First-principles data

1. W2S3Te, two-dimensional structure: DFT-PBE a 3.275 Å, lattice parameter b 5.632 Å, avg. NN distance rNN 2.468 Å, out-of-plane distance between the outermost atoms 3.516 Å
2. strontium titanium vanadium oxide (Sr3TiV2O9) in P-3m1, no. 164: PBE+U a 5.610 Å, unit-cell edge length c 13.80 Å
3. tantalum niobium nitride (Ta4NbN5) in Amm2, no. 38: DFT-PBEsol a 2.868 Å, lattice parameter b 2.925 Å, unit-cell edge length c 25.34 Å, crystallographic density Dx 13.85 g/cc, avg. NN distance rNN 2.211 Å, minimum first-shell distance around Nb 2.221 Å
4. ZrSi2O6 in C222: DFT-PBE a 5.211 Å, lattice parameter b 9.974 Å, unit-cell edge length c 6.042 Å, crystallographic density Dx 2.574 g/cc, avg. NN distance rNN 1.667 Å, minimum first-shell distance around O 1.627 Å
5. barium cobalt oxide (Ba4Co2O7) in Cmce, no. 64: PBE+U a 12.79 Å, lattice parameter b 5.848 Å, unit-cell edge length c 11.63 Å
6. intermetallic Ta4OsFe2Ir in R-3m, no. 166: DFT-PBEsol a 4.404 Å, unit-cell edge length c 21.57 Å, crystallographic density Dx 16.75 g/cc, avg. NN distance rNN 2.683 Å, minimum first-shell distance around Os 2.672 Å, longest Os–X distance (X = first-shell neighbor) 2.690 Å
7. intermetallic WTaAg2 in Imm2, no. 44, P = 6 GPa: DFT-PBEsol a 2.996 Å, lattice parameter b 4.815 Å, unit-cell edge length c 9.093 Å, crystallographic density Dx 14.70 g/cc, avg. NN distance rNN 2.656 Å, minimum first-shell distance around Ag 2.717 Å
8. 6H-zinc sulfide, P63mc configuration 1 prior to optimization: DFT-PBEsol a 3.787 Å, unit-cell edge length c 18.59 Å, crystallographic density Dx 4.205 g/cc, avg. NN distance rNN 2.320 Å, shortest Zn–X distance (X any atom) 2.319 Å [measured: a = 3.82, c = 18.71 Å (6H), density 4.099 g/cm³ (6H)]